First-principles data

- amorphous multicomponent oxide with In, Ga and Zn cations in a mole ratio of 3:2:1, O atom (neighbours In at 2.09 Å (which has 5 O), In at 2.17 Å (6 O), In at 2.28 Å (6 O), In at 2.42 Å (6 O)), sample 1, generated by quenching, no defect introduced, smeared by 1 eV, energy axis anchored to the peak position measured for ZnO: r²SCAN with half a core hole (remark: not checked against measurements; a learned potential made the glass) O K-edge absorption cross section at the 1st of 3 peaks 1.25 Mb, maximum cross-section σ_max of O K-edge absorption peak 2 of 3 1.12 Mb, O K-edge absorption cross section at the 3rd of 3 peaks 0.40 Mb
- ordered AlSb0.5As0.5 in P-4m2, Bi substituting for Sb, ordered alloy, at the chemical-potential limit that minimizes the defect formation energy, μ_Bi = 0 eV and μ_Sb = -0.48 eV referenced to the elements: r²SCAN+rVV10 with HSE06 band edges (remark: not checked against measurements) charge-state 0 formation energy (E_F at the VB maximum) 0.17 eV, midgap formation energy 0.17 eV
- single Cl atom inserted into amorphous Ti42C17N41, mean of the per-cell values: r2SCAN (remark: not checked against measurements; the glass itself settled at a saddle, which makes this unsure; an unconverged hop may be higher; leaves out a cell with no converged saddle; a learned potential made the glass) ZPE correction to the permeation activation energy, relative to gaseous Cl2 0.03 eV
- gaseous Cu(acac)(C2H4), name: (acetylacetonato)(ethylene)copper: binary-encounter-Bethe (BEB) theory on G0W0 levels//ωB97X-D3(BJ) (remark: not checked against measurements) peak electron-impact total ionization cross section (TICS) 25.0 Å², E(σ_max) for electron-impact ionization 86 eV
- the aqueous cleavage of the Si-N bond of Si(NHSiH3)F2-NHSiH3 (a cluster model of silicon nitride) by H2F3⁻, 3 further explicit waters, etchant at 1 mol/L, associative path: ωB97M-V/C-PCM//B3LYP-D4 (remark: this method missed its lab check) ΔG of the reactant complex vs. separated reactants (25 °C) 29.8 kJ mol⁻¹, relative Gibbs energy of TS1 (Si-F bond forming and H transfer, 25 °C, separated reactants taken as zero) 53.6 kJ mol⁻¹, relative free energy ΔG of the adduct IM1 at 25 °C (separated reactants taken as zero) 12.0 kJ mol⁻¹, ΔG‡ of TS2 (2 H transfers) measured from the separated reactants at 25 °C 18.1 kJ mol⁻¹, G(INT2, adduct) − G(separated reactants) at 25 °C -0.2 kJ mol⁻¹, ΔG(25 °C) for separated reactants → TS3 (H transfer accompanying Si–F formation) 13.9 kJ mol⁻¹
- Si (001) (2×1 phase, H-capped elsewhere), band of the twist of GeH2 bonded to Ge and Si (mixed with the wag of GeH2 bonded to Ge and Si; one mode per cell) at the reacting site after the step Ge2H6(g) → Ge2H5* + H* (at the two atoms of one dimer (bare Si and bare Si)), simulation cell of 2.4 nm²: r²SCAN+rVV10 (remark: the product may have lower forms) share of the assigned vibration in the band 57 %
- reaction RhCp(CO)2* → RhCp(CO)* + CO* on Rh(111) precovered with 5.7 CO per nm², A = 1.57 nm²: rev-vdW-DF2 r(Rh···C) of the scissile bond in the transition structure 2.47 Å, modulus of the imaginary harmonic frequency of the transition structure on a rigid slab 93 1/cm, net QTAIM charge on the adsorbate in the transition state 0.33 e, ΔZPE‡ (forward) 0.00 eV
- *CH3CHOH → *CH2CHOH + *H over Pt(111): harmonic transition-state theory on RPBE//rev-vdW-DF2 log10 k_fwd (s⁻¹) at 200 °C 3.7, log10 k_fwd (s⁻¹) at 300 °C 5.2, log10 k_fwd (s⁻¹) at 400 °C 6.3, 300 °C reverse rate constant per site at unit coverages, log10(k/s⁻¹) 5.0
- monolayer CuLaP2Se6 with a CuInP2S6-type structure, in a form with the mobile ion in the middle plane, moved towards the phosphorus, on the polar form's lattice: LDA (remark: not checked against measurements) energy measured from the polar state 132.37 meV per 10-atom cell
- CuAl2 (copper dialuminide) in I4/mcm, freestanding 1.1-nm-thick (100)-oriented thin film, 11-atomic-layer slab with two Al-terminated surfaces, each cleaved 1.09 Å above the underlying Al layer, top side carrying an ordered Cl adlayer of 3.5 × 10¹⁴ atoms/cm²: RPBE on rescaled r²SCAN geometries (remark: this method missed its lab check on elements' work functions; partly reconstructed from the ideal cut) work function Φ averaged over both faces 4.75 eV
- magnesium at the coincidence-lattice interface between Cu(111) and the Al-terminated (0001) face of wurtzite-structure AlN, A = 0.72 nm² per solute, coincidence lattice of 13:9 surface meshes, azimuthal rotation 13.9°, AlN strained by -2.2% and -2.2%: r2SCAN (remark: not checked against measurements; an idealized interface, with no sites tried inside the AlN; the conductor would break within itself first; includes a transfer of charge that parted faces wouldn't have) ΔE_seg^s, bulk Cu substitutional site → AlN fracture surface (negative if segregation is favored) 0.09 eV
- freestanding HfO2 membrane with (010) faces and 2 cation layers, derived from the polar oIII polymorph (Pca2_1), in-plane variable-cell relaxation, area A taken as cut, bare surfaces, polar axis ∥ [001]: LDA on r²SCAN+rVV10 geometries (remark: not checked against measurements; the film left that phase as it relaxed, and what it became depends on the search) slab energy in excess of the bulk crystal divided by the total area of both surfaces 1.026 J/m², E_rel (reference: bulk monoclinic P21/c) 891.5 meV per cation